compound & theory & remark & result \\
\hline
a-AlHfTiO$_x$ (Al:Hf:Ti = 48:37:15) & r2SCAN with HSE06's shift & a learned potential made the glass & theoretical Tauc optical gap 4.37 eV; n(633 nm) 1.970 \\
a-HfMgO$_x$ (Hf:Mg = 87:13) & r2SCAN with HSE06's shift & a learned potential made the glass & theoretical Tauc optical gap 5.45 eV; n(633 nm) 2.071 \\
a-Ge–Si–Te–Se (10 at.% Ge, 22 at.% Si, 24 at.% Te and 44 at.% Se) & r2SCAN with HSE06's shift & a learned potential made the glass; this method failed a lab check: Tauc gap, between like materials & theoretical Tauc optical gap 1.38 eV \\
a-Ge–As–Se (40 at.% Ge, 24 at.% As and 36 at.% Se) & r2SCAN with HSE06's shift & a learned potential made the glass; this method failed a lab check: Tauc gap, between like materials & theoretical Tauc optical gap 0.883 eV \\
a-As–Sb–Se–S (22 at.% As, 18 at.% Sb, 41 at.% Se and 19 at.% S) & r2SCAN with HSE06's shift & a learned potential made the glass; this method failed a lab check: Tauc gap, between like materials & theoretical Tauc optical gap 1.53 eV \\
amorphous La60Nb40 oxide & r2SCAN with HSE06's shift & a learned potential made the glass & theoretical Tauc optical gap 4.71 eV; n(633 nm) 2.078 \\
amorphous Sb16Ge15Te62Se7 & r2SCAN with HSE06's shift & a learned potential made the glass; this method failed a lab check: Tauc gap, between like materials & theoretical Tauc optical gap 0.611 eV \\
amorphous hafnium titanium oxide (Ti/(Hf+Ti) = 0.38) & r2SCAN with HSE06's shift & a learned potential made the glass & theoretical Tauc optical gap 4.34 eV; n(633 nm) 2.187 \\
a-TaHfZrO$_x$ (Ta:Hf:Zr = 55:29:16) & r2SCAN with HSE06's shift & a learned potential made the glass & theoretical Tauc optical gap 4.73 eV; n(633 nm) 2.140 \\
amorphous Nb78Ga15Si7 oxide & r2SCAN with HSE06's shift & a learned potential made the glass & theoretical Tauc optical gap 4.19 eV; n(633 nm) 2.087 \\
amorphous La85Al9Si6 oxide & r2SCAN with HSE06's shift & a learned potential made the glass & theoretical Tauc optical gap 5.19 eV; n(633 nm) 2.019 \\
amorphous Bi51Ti49 oxide & r2SCAN with HSE06's shift & a learned potential made the glass & theoretical Tauc optical gap 3.76 eV; n(633 nm) 2.400 \\
amorphous B53Mg47 oxide & r2SCAN with HSE06's shift & a learned potential made the glass & theoretical Tauc optical gap 6.30 eV; n(633 nm) 1.588 \\
a-Ge–Sb–Te (5 at.% Ge, 25 at.% Sb and 70 at.% Te) & r2SCAN with HSE06's shift & a learned potential made the glass; this method failed a lab check: Tauc gap, between like materials & theoretical Tauc optical gap 0.543 eV \\
a-LaTiNbO$_x$ (La:Ti:Nb = 58:31:11) & r2SCAN with HSE06's shift & a learned potential made the glass & theoretical Tauc optical gap 4.59 eV; n(633 nm) 2.123 \\
amorphous Si74Al26 oxynitride with 37% N & r2SCAN with HSE06's shift & a learned potential made the glass & theoretical Tauc optical gap 5.43 eV; n(633 nm) 1.751 \\
a-HfAlTiO$_x$ (Hf:Al:Ti = 64:25:11) & r2SCAN with HSE06's shift & a learned potential made the glass & theoretical Tauc optical gap 4.58 eV; n(633 nm) 2.047 \\
a-AlZrTiO$_x$ (Al:Zr:Ti = 69:21:10) & r2SCAN with HSE06's shift & a learned potential made the glass & theoretical Tauc optical gap 4.23 eV; n(633 nm) 1.879 \\
a-HfTiAlLaO$_x$ (Hf:Ti:Al:La = 52:27:11:10) & r2SCAN with HSE06's shift & a learned potential made the glass & theoretical Tauc optical gap 4.47 eV; n(633 nm) 2.089 \\
a-La-Lu-O-N (cation ratio La:Lu = 50:50, N/(N+O) = 0.13) & r2SCAN with HSE06's shift & a learned potential made the glass & theoretical Tauc optical gap 3.54 eV; n(633 nm) 2.159 \\
a-As–Sb–S (7 at.% As, 38 at.% Sb and 55 at.% S) & r2SCAN with HSE06's shift & a learned potential made the glass; this method failed a lab check: Tauc gap, between like materials & theoretical Tauc optical gap 1.60 eV \\
a-HfAlO$_x$ (Hf:Al = 92:8) & r2SCAN with HSE06's shift & a learned potential made the glass & theoretical Tauc optical gap 5.51 eV; n(633 nm) 2.074 \\
a-Ge–As–Se (31 at.% Ge, 38 at.% As and 31 at.% Se) & r2SCAN with HSE06's shift & a learned potential made the glass; this method failed a lab check: Tauc gap, between like materials & theoretical Tauc optical gap 0.830 eV \\
amorphous Hf57Si43 oxynitride with 12% N & r2SCAN with HSE06's shift & a learned potential made the glass & theoretical Tauc optical gap 4.99 eV; n(633 nm) 1.920 \\
amorphous Hf82Ti18 oxide & r2SCAN with HSE06's shift & a learned potential made the glass & theoretical Tauc optical gap 4.53 eV; n(633 nm) 2.139 \\
a-As–Se–S (36 at.% As, 32 at.% Se and 32 at.% S) & r2SCAN with HSE06's shift & a learned potential made the glass; this method failed a lab check: Tauc gap, between like materials & theoretical Tauc optical gap 1.82 eV \\
a-SiGeAlO$_x$ (Si:Ge:Al = 82:12:6) & r2SCAN with HSE06's shift & a learned potential made the glass & theoretical Tauc optical gap 6.68 eV; n(633 nm) 1.482 \\
a-ZrYSiHfO$_x$ (Zr:Y:Si:Hf = 46:20:19:15) & r2SCAN with HSE06's shift & a learned potential made the glass & theoretical Tauc optical gap 5.32 eV; n(633 nm) 2.023 \\
a-Ge–Si–Se–S (30 at.% Ge, 16 at.% Si, 27 at.% Se and 27 at.% S) & r2SCAN with HSE06's shift & a learned potential made the glass; this method failed a lab check: Tauc gap, between like materials & theoretical Tauc optical gap 1.32 eV \\
amorphous Ge34As23S43 & r2SCAN with HSE06's shift & a learned potential made the glass; this method failed a lab check: Tauc gap, between like materials & theoretical Tauc optical gap 1.18 eV \\
a-SiBO$_x$ (Si:B = 76:24) & r2SCAN with HSE06's shift & a learned potential made the glass & theoretical Tauc optical gap 8.23 eV; n(633 nm) 1.467 \\
amorphous Zr50Hf38La12 oxide & r2SCAN with HSE06's shift & a learned potential made the glass & theoretical Tauc optical gap 5.19 eV; n(633 nm) 2.114 \\